Calculated properties

Within hybrid DFT (HSE06), the Fᵢ-Sn_Si associate in diamond cubic silicon (charge 0, spin 1/2, about Cs symmetry, nucleus: Sn with 1 F at 2.20 Å and 3 Si at 2.51 Å, part of the defect and with the most spin) (remark: this charge is never the stable one; probably depends on the cell's size) is found to have a ∫(ρ↑ − ρ↓) dV over the atom's Voronoi cell of 0.169 electrons, an integrated s spin density inside the atomic PAW sphere of 0.025 electrons, a net p-electron spin within the atom's projector augmented-wave sphere of 0.078 electrons, a Nd↑ − Nd↓ in the atom's PAW sphere of 0.008 electrons and a f-projected spin magnetization within the atom's PAW sphere of 0.001 electrons.